{"formula": "diamond cubic Si", "sg": "Fd-3m", "case": "Mn on Si's site, charge 0, spin 3/2, about C3v symmetry, nucleus: Si with 3 Si at 2.33 to 2.34 Å and 1 Mn at 2.42 Å, 2.42 Å from the atom with the most spin", "xc": "r2SCAN on HSE06 geometries", "remark": "may be spin-contaminated; the isotropic part lacks core polarization", "²⁹Si isotropic hf coupling (Axx + Ayy + Azz)/3 [MHz]": 17.6, "²⁹Si dipolar hyperfine coupling T (A∥ = a_iso + 2T) [MHz]": -1.76}